Computed values

When YIrAl4 (space group Cmcm) is calculated with r2SCAN, the average atomic basin volume of yttrium from Bader analysis is 16.0 Å3, the average atomic basin volume of iridium from Bader analysis is 36.7 Å3 and the average atomic basin volume of aluminum from Bader analysis is 14.2 Å3.

When Ca4In3Ge (space group P4/mmm) is calculated with r2SCAN, the average atomic basin volume of calcium from Bader analysis is 15.2 Å3, the average atomic basin volume of indium from Bader analysis is 39.9 Å3 and the average atomic basin volume of germanium from Bader analysis is 36.2 Å3.